formula	case	theory	P–In distance for the bond formed in the reaction, in the product [Å]	H–Sb distance for the bond formed in the reaction, in the product [Å]
clean (110) face of InSb	reaction PH3(g) → PH2* + H* (dissociative adsorption; PH2 goes to the In atom and H to the Sb atom) at two bonded surface atoms (bare In and bare Sb), 1.80 nm² simulation cell	r2SCAN+rVV10	2.54	1.71